DFT results

When the wet-etch step in which aqueous OH⁻ breaks the Nb-O bond of the Nb2O5 cluster model NbO(OH)2-ONbO(OH)2 (3 further explicit waters, etchant at 1 mol/L, hydrolysis) is calculated with r2SCAN-D4/SMD//B3LYP-D4 (remark: this method missed its lab check; the change with temperature is unreliable; the metal has fewer neighbors than in many solids, so may react far more easily than its film; the metal may hold too few waters; ωB97M-V's barriers on metals are below measured ones; forms with a further bridge, which can be much lower, were left out), the log10 of the pseudo-first-order Eyring rate constant per bond in s⁻¹ at 80 °C and 1 mol/L etchant is 5.1.
When the rupture of the Si–N linkage of Si(OH)3–NHSiH3 (a molecular model of silicon nitride) on reaction with the F⁻ ion in water (no further explicit waters, etchant at 1 mol/L, associative path) is calculated with r2SCAN-D4/SMD//B3LYP-D4 (remark: this method missed its lab check; the change with temperature is unreliable; with so few waters the separated reactants lie too high, so the etchant seems too reactive; ωB97M-V's Si-N barriers are far below those from measured etch rates), the log10 of the pseudo-first-order Eyring rate constant per bond in s⁻¹ at 80 °C and 1 mol/L etchant is 2.4.